Computed values

We ran r²SCAN on the 12 O atoms (those within 4 Å of the defect) at an O vacancy holding one H (charge +1; as H on metal; the missing O was bonded to 2 In and 2 Zn; nearest metals In at 2.2 Å, Zn at 2.3 Å, Zn at 3.2 Å, In at 3.3 Å and Ga at 3.5 Å) in InGaZnO4 in a low-density amorphous state at 5.24 g/cm³ (remark: not checked against measurements; a learned potential made the glass; includes a lasting rearrangement of the glass; without the cell's charged background, about 0.2 eV higher per unit of positive charge) and found that its mean initial-state O 1s core-level shift (CLS) in binding energy vs. the same atoms without the defect is -0.02 eV.